With HSEsol, we obtain for an Al3AsSb2(10-10) slab [P63mc] (3.7 Å film) an electron affinity χ of 3.44 eV.

With TASK, we obtain for a KTiPSe5(110) slab [C2/m] (13.5 Å film) an electron affinity χ of 4.38 eV.

With GGA-PBEsol, we obtain for a LiBaAlF6(11-20) slab [P312] (5.1 Å film) an electron affinity χ of 1.74 eV.

With optPBE-vdW, we obtain for a Ti2Se3(10-11) slab [R-3c] (7.8 Å film) an electron affinity χ of 4.81 eV.